First-principles data

tetragonal Sc2BiO in No. 129 by r2SCAN => Drude plasma frequency calculated with r2SCAN 3.25 eV, r2SCAN square-wire resistivity ρ (w = 8 nm, T = 300 K) 43.1 μΩ cm, phonon-limited resistivity at 77 K from the Ziman formula (r2SCAN) 5.63 μΩ cm, Drude momentum relaxation time at T = 300 K calculated with r²SCAN 11.0 fs, r2SCAN relative temperature coefficient of the electron-phonon resistivity, d(ln ρ)/dT, at 300 K 0.384 % per K, r2SCAN electrical resistivity anisotropy ratio (max/min) 18.04